r²SCAN+rVV10 run on SiMe3(NMe2) adsorbed on bare monoclinic HfO2(-111), undissociated, 0.76 molecules/nm² finished: deformation energy of the surface = 0.22 eV, deformation energy of the adsorbate = 0.28 eV, interaction energy of the deformed adsorbate and surface = -1.92 eV, nonlocal dispersion term of the adsorption energy = -0.58 eV
r²SCAN+rVV10 run on benzene adsorbed on amorphous SiO2 with 2.1 OSiMe3 and 2.1 OH per nm², coverage 0.69 per nm², intact (remark: one small patch, and a learned potential made the glass; the surface is metastable, as it has a lower form) finished: deformation energy of the surface = 0.15 eV, deformation energy of the adsorbate = 0.00 eV, interaction energy of the deformed adsorbate and surface = -0.60 eV, nonlocal dispersion term of the adsorption energy = -0.32 eV